DFT results

Within RPBE//rev-vdW-DF2, the decomposition of CN* into C* and N* over Ru(0001) with a pre-existing adlayer of 3.9 CN/nm² (supercell area of 1.02 nm²) is found to have an activation barrier from the adsorbed reactant of 1.66 eV, a reverse activation barrier from the separately adsorbed products of 1.96 eV and an energy of the transition state less that on the clean surface, both relative to the gas of 0.74 eV.